Within HSE, a (101)-oriented surface of tetragonal Zr2TiZn3 (space group No. 123) (12.2 Å film) (remark: doubtful: it includes the strain energy of another functional's geometry) is found to have a surface energy σ of 2.03 J/m^2.
The (110) surface of HfNb2Mo (space group P4/mmm) (9.1 Å film) was studied in r²SCAN, where its surface energy σ equals 2.11 J/m^2.
A (110)-oriented surface of tetragonal Sr3CaS4 (space group No. 123) (8.8 Å film) was studied in HISS (remark: doubtful: it includes the strain energy of another functional's geometry), where its surface energy σ equals 0.43 J/m^2.
Within r²SCAN, a (100)-oriented surface of monoclinic In2Al3P2As3 (space group No. 5) (4.5 Å film) is found to have an IP of 4.96 eV.
Within HSE, a neutral Mg vacancy in MgPt3 (space group Pm-3m) (32-atom cell, Pt-rich) (remark: doubtful: it includes the strain energy of another functional's geometry) is found to have an E_form of 0.91 eV.
Within LDA, the (100) surface of BaYBi (space group I4/mmm) (7.3 Å film) is found to have a work function φ of 2.07 eV.
Within r2SCAN+rVV10, tetragonal Ca2PdZn4Si3 (space group No. 115) is found to have a mean density of states in a window of roughly ±0.4 eV centred on EF of 0.289 states/eV per atom.
Within HSE, a (001)-oriented surface of orthorhombic Ta6W5Ru (space group No. 71) (13.6 Å film) is found to have a work function φ of 4.87 eV.
Within r2SCAN+rVV10, a (001)-oriented surface of orthorhombic Co3Ni (space group No. 59) (12.8 Å film) is found to have a surface energy σ of 2.77 J/m^2.
Within HSE, Au substituting for Hg in AgHg2AlTe4 (space group I-42m) (1 in 8) (remark: doubtful) is found to have a total magnetic moment per cell of 1 μB.
Within GGA-PBEsol, a thin film exposing the (010) face of Sc3Sb2Te (about 12 Å thick ({110} on the underlying cubic axes), with Bi for the outermost Sb) is found to have a work function φ of 4.02 eV.
Within GGA-PBEsol, Ag substituting for Sr (8-fold site) in β-Sr2SiO4 (space group P21/c) (1 in 8) is found to have a computed width of the largest electronic gap close to EF of 3.262 eV and a computed gap between the highest occupied and lowest unoccupied levels of 0.408 eV.